We ran PET-OMat-S (machine-learned potential) on NbMo2Si3C6 (space group P3m1) (remark: without LO-TO splitting) and found that its highest Γ-point phonon frequency is 814 cm^-1. When FeCu2Ga3 intermetallic (space group P4/mmm) is calculated with HSE06 (remark: without LO-TO splitting), the highest Γ-point phonon frequency is 251 cm^-1. When PdCuAg2K2S4 (space group Cm) is calculated with MACE-MPA-0 (machine-learned potential) (remark: without LO-TO splitting), the highest Γ-point phonon frequency is 317 cm^-1. When RbBaP (rubidium barium phosphide) (space group F-43m) is calculated with LDA (remark: without LO-TO splitting), the highest Γ-point phonon frequency is 178 cm^-1. We ran N12 on Na2GaH5 (sodium gallium hydride) (space group P4/mmm) (remark: without LO-TO splitting) and found that its highest Γ-point phonon frequency is 1690 cm^-1. We ran MACE-MPA-0 (machine-learned potential) on TiCo2NiSi5 (titanium cobalt nickel silicide) (space group P3m1) (remark: without LO-TO splitting) and found that its highest Γ-point phonon frequency is 356 cm^-1. When Ba2Lu2O5 (barium lutetium oxide) (space group P4/mmm) is calculated with SOGGA (remark: without LO-TO splitting), the highest Γ-point phonon frequency is 727 cm^-1. We ran BEEF-vdW on Fe3CuO (iron copper oxide) (space group Pm-3m) (remark: without LO-TO splitting) and found that its highest Γ-point phonon frequency is 605 cm^-1. We ran SevenNet-0 (machine-learned potential) on FeCu8 intermetallic (space group I4/mmm) (remark: without LO-TO splitting) and found that its highest Γ-point phonon frequency is 215 cm^-1. We ran PBEsol on MgNi2O3 (magnesium nickel oxide) (space group Cmmm) (remark: without LO-TO splitting) and found that its highest Γ-point phonon frequency is 713 cm^-1. We ran HSE06 on NbIr2 (space group Fd-3m) (remark: without LO-TO splitting) and found that its highest Γ-point phonon frequency is 286 cm^-1. When Pd4Ni intermetallic (space group I4/mmm) is calculated with EAM (force field) (remark: without LO-TO splitting), the highest Γ-point phonon frequency is 234 cm^-1.